Computed values

AlPO4 (#20); HSE06; computed VBM–CBM gap 7.58 eV [measured: AlPO4 (phase not stated): optical gap 8.1 eV]
PbV2O6 (#12); r2SCAN; density 4.90 g/cm³; formation energy with respect to competing phases 14 meV/atom; crystal binding energy relative to isolated atoms 5.53 eV per atom [measured: PbV2O6 (Pnma): density 5.88 g/cm³]
RbBiF4 (#123); G0W0 with spin-orbit coupling; computed VBM–CBM gap 5.76 eV
KBa3SnSb (#26), gap: G0W0, wavelength: 1064, thickness: 500; an independent-particle absorption spectrum (r2SCAN+rVV10, shifted to G0W0's gap); computed absorption onset offset E_onset − Eg 0.19 eV; index of refraction n for 1064 nm light 3.75; Δn at 1064 nm 0.329